compound, case, functional, remark, result
"AlN(0001), with three F for every four top Al atoms", "Ga atom (in C2H6Ga; bonded to 2 C, and to 2 F of the surface) of reacted GaMe3 (split into C2H6Ga (on Al and F) and CH3 (on Al)), coverage 1.00 per nm²", PBEsol ΔSCF on r²SCAN+rVV10 geometries, not checked against measurements; the slab has an unscreened polarization field; other products may be lower, ΔBE(Ga 2p3/2) relative to Ga bonded to 3 C in GaMe3(g) 1.19 eV
clean β-Ga2O3(010) slab, "surface Ga atom (bonded to 5 O; 1.7 Å below the adsorbate-free surface's top heavy atom) beside reacted GaMe3 (split into C2H6Ga (on O) and CH3 (on Ga)), adsorbed at an areal density of 0.73/nm²", PBEsol ΔSCF on r²SCAN+rVV10 geometries, "its lab check passed, but had no case like this; the surface is metastable, as it has a lower form; other products may be lower", Ga 2p3/2 binding energy shift relative to the substrate peak 0.32 eV